First-principles data

formula & space group & case & method & remark & result \\
\hline
monoclinic HfO2 & - & N at the O position (N_O), O site surrounded by 3 Hf atoms averaging 2.08 Å away, m_tot(q = +5) = 0 μB, m_tot(q = +4) = 1 μB & HSE06 hybrid DFT & it has rearranged away from the named sites; an unsure charge correction & ΔQ (+5/+4) 2.82 amu^½ Å; ΔR_max between charge states +5 and +4 0.25 Å \\
β-Si3N4 & - & Os at the Si position (Os_Si), total magnetic moment 0 μB for q = -2 and 1 μB for q = -3 & DD-r2SCAN & one charge is never the lowest (negative U); the spin is unsure & ΔQ (-2/-3) 2.52 amu^½ Å; ΔR_max between charge states -2 and -3 0.36 Å \\
α-quartz SiO2 & P3221 & Hf on Si's site next to interstitial H, net spin 0 μB at charge +1 and 1 μB at charge 0 & HISS & one charge is never the lowest (negative U) & ΔQ (+1/0) 4.74 amu^½ Å; ΔR_max between charge states +1 and 0 0.34 Å \\